{"formula": "InSn", "sg": "C2/m", "xc": "PBEsol", "shortest distance between two atoms [Å]": 3.287}
{"formula": "In2ScAlN4", "sg": "Cm", "xc": "PBE", "shortest distance between two atoms [Å]": 1.924}
{"formula": "B₃AlP₂As₂", "sg": "Cm", "xc": "PBEsol", "shortest distance between two atoms [Å]": 1.975}
{"formula": "Hf₂GaSi", "sg": "Pmn2₁", "xc": "PBEsol", "remark": "doubtful", "shortest distance between two atoms [Å]": 2.468}
{"formula": "Mo2CoS4", "sg": "C2/m", "xc": "PBE", "shortest distance between two atoms [Å]": 2.308}
{"formula": "ordered TiGe₀.₅Si₁.₅", "sg": "C2", "xc": "PBEsol", "shortest distance between two atoms [Å]": 2.534}
{"formula": "cadmium hafnate (CdHfO₃)", "sg": "C2/m", "xc": "PBE", "shortest distance between two atoms [Å]": 2.002}
{"formula": "MgLa₆In", "sg": "Cm", "xc": "PBE", "shortest distance between two atoms [Å]": 3.380}
{"formula": "ordered Sn₀.₅Ge₀.₅O₂", "sg": "P2₁/c", "xc": "PBE", "shortest distance between two atoms [Å]": 1.881}
{"formula": "MgSb₂", "sg": "P2₁/m", "xc": "PBEsol", "shortest distance between two atoms [Å]": 2.921}
{"formula": "NiZnAl2", "sg": "P21/m", "xc": "PBE", "shortest distance between two atoms [Å]": 2.427}
{"formula": "Ti₃CuAl₂", "sg": "P2/m", "xc": "PBE", "shortest distance between two atoms [Å]": 2.696}
{"formula": "defect stannite zinc gallium sulfide", "case": "(101) slab, 9.3 Å slab", "xc": "r2SCAN", "remark": "doubtful", "shortest distance between two atoms [Å]": 2.138}
{"formula": "Ti2PtNiSi2", "sg": "P21/m", "xc": "PBEsol", "shortest distance between two atoms [Å]": 2.275}
{"formula": "zinc tin trioxide (ZnSnO₃)", "sg": "C2/m", "xc": "LDA", "shortest distance between two atoms [Å]": 1.895}
{"formula": "fergusonite lutetium orthotantalate", "sg": "C2/c", "xc": "PBE", "shortest distance between two atoms [Å]": 1.880}